Calculated properties

## Ba2SbBr in Fd-3m, temperature: 300
Boltzmann equation in PET-MAD, on a structure that the potential relaxed and DFT didn't results
ratio of coherences' conductivity κ$_{C}$ to total lattice thermal conductivity at 300 K (Boltzmann equation, machine-learned force field): 14.00 %
four-phonon scattering rate normalized to the total rate for heat-carrying phonons at 300 K (BTE with MLP force constants): 15.0 %
thermal-conductivity-weighted median phonon mean free path at 300 K from the BTE with a machine-learning interatomic potential: 50.9 nm
300 K lattice thermal conductivity (LTC) along a from the Peierls–Boltzmann equation using a machine-learned potential: 0.75 W m⁻¹ K⁻¹
lattice contribution to the thermal conductivity along b at 300 K (Boltzmann transport, ML interatomic potential): 0.75 W m⁻¹ K⁻¹
lattice thermal conductivity κ$_{L}$ in the c direction at 300 K from the phonon BTE with a machine learning interatomic potential: 0.75 W m⁻¹ K⁻¹

## Th2Ta2ON4S2 in I4/mmm
r2SCAN meta-GGA results
theoretical density: 8.59 g cm⁻³
decomposition energy ΔE$_{d}$ (compound minus competing phases): 23 meV atom⁻¹
energy of cohesion: 7.13 eV atom⁻¹

## orthorhombic Y$_{4}$O$_{4}$S$_{3}$ in Amm2, no. 38, temperature: 300
HSE06 hybrid DFT results
largest eigenvalue of the κ$_{l}$ tensor at 300 K (HSE06 + BTE): 8.95 W m⁻¹ K⁻¹
HSE06-BTE average κ$_{lat}$ at 300 K with no isotope scattering: 6.56 W m⁻¹ K⁻¹
relative weight of the four-phonon channel in the scattering of phonons that carry heat, from HSE06-based Boltzmann transport at 300 K: 5.8 %
MFP below which phonons contribute 50% of κ$_{lat}$ at 300 K (HSE06, BTE): 18.6 nm
lattice thermal conductivity along the a axis at 300 K from the Boltzmann transport equation with HSE06: 7.16 W m⁻¹ K⁻¹
b-axis lattice thermal conductivity at 300 K (HSE06, phonon BTE): 8.95 W m⁻¹ K⁻¹

## hexagonal Li$_{2}$NiPt$_{3}$(11$\bar{2}$1) slab in P$\bar{6}$2m, no. 189
r2SCAN meta-GGA results
E$_{surf}$: 1.53 J/m²

## rhombohedral CdGaAsS in R3m, no. 160, donors: 5, acceptors: 5, bias: 0.3
HSE06 with spin-orbit coupling, on the junction's k-mesh results
theoretical E$_{g}$ of the junction material (with SOC): 1.26 eV

## orthorhombic Ca$_{3}$Fe$_{2}$O$_{7}$ in Cmc2$_{1}$, no. 36
r2SCAN meta-GGA results
remark: the magnetic order is undecided
net spin moment: 0.00 μB per atom

## tetragonal dibarium nitride in I4/mcm, no. 140
r²SCAN+rVV10 results
absolute reflectance anisotropy between polarizations at 1550 nm: 8 points

## tetragonal Cu$_{9}$Al$_{3}$Ge in P$\bar{4}$2m, no. 111
r2SCAN meta-GGA results
ω$_{p}$,mid/ω$_{p}$,max (principal values): 1
flat-surface solar absorptance: 32 %
daylight transmittance at a film thickness of 10 nm: 19 %
negative of the ratio of the real to the imaginary part of the permittivity at 633 nm: 0.44
633 nm reflectivity: 66 %
absolute reflectance anisotropy between polarizations at 633 nm: 1 points